Task: estimate the HSE result for hexagonal SrBi2O(BO3)2 in No. 176.
Answer: electronic permittivity 4.37, refractive index 2.09, birefringence 0.096, reflectance below the gap 0.124 and electronic polarisability 19.4 Å³ per formula unit

Task: estimate the r²SCAN result for RuSi in Immm.
Answer: highest phonon energy 67 meV

Q: What does r²SCAN give for orthorhombic YbNiSi2 in No. 63?
A: The theoretical band gap is 0.0 eV.

Task: estimate the HSE06 with spin–orbit coupling result for holes in monoclinic CaTa2O6 in No. 12.
Answer: Seebeck coefficient at 900 K (doping 1e+18 per cm³) 837 μV/K, Seebeck coefficient at 900 K (doping 1e+19 per cm³) 638 μV/K, Seebeck coefficient at 900 K (doping 1e+20 per cm³) 441 μV/K and Seebeck coefficient at 900 K (doping 1e+21 per cm³) 250 μV/K